Computed values

- bare Ru(0001) versus amorphous SiO2 with 4.1 OH per nm², initial uptake of (2,4-dimethylpentadienyl)(ethylcyclopentadienyl)ruthenium after the inhibitor bis(dimethylamino)dimethylsilane (100 Pa; a layer with a one-molecule gap in each cell wherever it stays), precursor at 10 Pa: transition-state theory on optB88-vdW//r²SCAN+rVV10 (no better than guessing on published processes) (remark: r2SCAN+rVV10 missed its lab check on sticking probabilities; first steps on ideal surfaces, not a film's selectivity; one patch of a glass that a learned potential made; the slab has a lower form; this approach missed its lab check on selectivity; uptake on Ru(0001) may be too high; uptake on SiO2 is rough) log10 of the uptake rate on Ru(0001) over that on SiO2 (150 °C) 9.0, log10 of the uptake rate on Ru(0001) over that on SiO2 (250 °C) 7.1, log10 of the uptake rate on Ru(0001) over that on SiO2 (350 °C) 5.8